First-principles data

Compound	System	Theory	Remark	Thermochemical threshold energy at 0 K [eV]
the gas-phase dissociative ionization e⁻ + CHF2CF2CH2F → CHF2CF2⁺ + CH2F + 2 e⁻	parent molecule: 1,1,2,2,3-pentafluoropropane	ωB97M-V//ωB97X-D3(BJ)	-	12.84
the gas-phase dissociative ionization e⁻ + ScOCl → ScCl⁺ + O + 2 e⁻	-	PBE0-D3(BJ)//ωB97X-D3(BJ)	not checked against measurements	13.37
the gas-phase dissociative ionization e⁻ + AlMe3(OH2) → AlMe2(OH2) + CH3⁺ + 2 e⁻	-	PBE0-D3(BJ)//ωB97X-D3(BJ)	not checked against measurements	13.50
gas-phase dissociative ionization e⁻ + GeMe3(O2CH) → GeMe3⁺ + O2CH + 2 e⁻	-	B2GP-PLYP-D3(BJ)//ωB97X-D3(BJ)	not checked against measurements	11.00
gas-phase ion-pair formation e⁻ + MoO2MeCl → Mo(O)MeCl⁺ + O⁻ + e⁻	-	PBE0-D3(BJ)//ωB97X-D3(BJ)	not checked against measurements	13.22
electron-impact cracking of CHI<sub>2</sub> gas to CI<sub>2</sub>⁺ + H + 2e⁻	-	B2GP-PLYP-D3(BJ)//ωB97X-D3(BJ)	not checked against measurements	11.86
gas-phase DEA reaction CCl<sub>4</sub> + e⁻ → CCl<sub>3</sub> + Cl⁻	-	PBE0-D3(BJ)//ωB97X-D3(BJ)	not checked against measurements	-0.75
formation of the PBr<sub>2</sub>⁺/O⁻ ion pair in electron collisions with free POBr<sub>2</sub> molecules	-	PBE0-D3(BJ)//ωB97X-D3(BJ)	not checked against measurements	11.90
gas-phase dissociative ionization e⁻ + 2-C4F6 → CF3CCCF2⁺ + F + 2 e⁻	parent molecule: hexafluoro-2-butyne	CCSD(T)//ωB97X-D3(BJ)	-	13.60
gas-phase dissociative ionization e⁻ + NiCpF → NiCp + F⁺ + 2 e⁻	-	ωB97M-V//ωB97X-D3(BJ)	not checked against measurements	22.54
PH<sub>3</sub>⁺ + Ru⁻ ion-pair channel in gas-phase electron–Ru(PH<sub>3</sub>) collisions	-	PBE0-D3(BJ)//ωB97X-D3(BJ)	not checked against measurements; a species has a lower, rearranged form; an atom's spin-orbit lowering may be too small	10.03
gas-phase dissociative ionization e⁻ + ZnCl(hfac) → ZnCl⁺ + hfac + 2 e⁻	hfac: hexafluoroacetylacetonato	B2GP-PLYP-D3(BJ)//ωB97X-D3(BJ)	not checked against measurements	13.36